Computed values

PBEsol gives Cd4SnSe5 (I4/mmm, no. 139) a density of states within about 0.2 eV of the Fermi level of 0.171 states/eV per atom.